## VCl3 (P-31m), sheet, 2 layers
PBEsol results
magnetic moment: 0.50 μ_B/atom